Simulation summary

| compound | space group | functional | unscreened plasma energy of free electrons [eV] | least unscreened plasma energy over polarisations [eV] | lowest plasmon [eV] | sunlight absorbed by an opaque piece [%] | daylight through a 10 nm film [%] | width of hyperbolic range [eV] |
|---|---|---|---|---|---|---|---|---|
| rhombohedral Zr3NbC4 | R-3m, rhombohedral | r2SCAN | 4.22 | 4.08 | 16.73 | 53 | 32 | 0.00 |